WSe2, recoiling W atom, 2H polytype, bonded to 6 Se, 150-atom cell at 0 K, at r2SCAN+rVV10's lattice, kicked along [-1 0.52 0.48 0.11], 36° from pointing at a bonded neighbour, on a line that passes 0.9 Å from the W atom 3.2 Å ahead, one trajectory after a recoil of 51.4 eV by HSE06 on r2SCAN geometries (remark: not checked against measurements) → energy stored in the relaxed damage 6.91 eV